DFT results

missing O atom with H added, near the boundary of amorphous Al₂O₃ on amorphous InGaZnO₄, d_int = 0.6 Å (in a-Al₂O₃, from interface #1) / HSE (remark: one site in one model) / total spin moment in charge state +1: 0.00 μ_B / shortest bond length of the H atom, to Al, charge state +1: 1.752 angstrom / IAO atomic charge of H for the defect in charge state +1: -0.27 e
cubic TiN in Fm3̄m, close-packed step with a square microfacet (A-step) on the N termination of the (111) surface, unreconstructed single-layer step, vicinal (335) surface, terrace width 9.5 Å, most stable edge termination in PBEsol at mid-range chemical potentials, lowest-coordinated atom 3-fold N, deficit of 0.33 N atoms per period relative to bulk plus terraces / RPBE on rescaled PBEsol geometries (remark: the same calculation in r2SCAN+rVV10 missed its lab check; a single point with large forces left, so relaxing it would change the energy; the unreconstructed terrace may be unstable against steps) / step-edge formation energy per repeat (Δμ at the centre of the window between the elemental limits): -801 meV / E_step per unit length (μ midway between the pure-element limits): -264.7 meV/Å / step formation energy per period in the Ti-rich limit (μ_Ti of pure Ti): -1313 meV / step formation energy per period in the N-rich limit (μ_N of pure N): -290 meV
0.25 ML O(hcp)/Ru(0001)-(2×2), surface O atom (bonded to 3 Ru, and to Hf of the adsorbate; 0.1 Å above the adsorbate-free surface's top heavy atom) beside intact adsorbed HfF4, adsorbed at an areal density of 0.99/nm² / PBEsol ΔSCF on r²SCAN+rVV10 geometries (remark: its lab check passed, but had no case like this) / O 1s binding energy (referenced to the Fermi level, calibrated to one measured line): 530.80 eV
amorphous Si₃N₄, surface groups: 4.3 NH₂/nm² + 4.3 NH/nm², reaction [C2H3O2]* + Ru(dmbd)(CO)3 → [C2H3O2]Ru(dmbd)(CO)2* + CO (Ru(dmbd)(CO)3 = tricarbonyl(2,3-dimethylbutadiene)ruthenium) at a full inhibitor layer of acetic acid (bound by AcOH + NH2* → C2H3O2* + NH3; 4.3 per nm²), less one molecule per cell,, 1.16 nm² surface unit cell / optB88-vdW//r²SCAN+rVV10 (remark: not checked against measurements; its edge-sharing tetrahedra may be unusually reactive; one patch of a glass that a learned potential made; the slab has a lower form) / adsorbed-product state energy with respect to the isolated reactants: 0.43 eV / reaction energy between isolated reactants and isolated products: 0.75 eV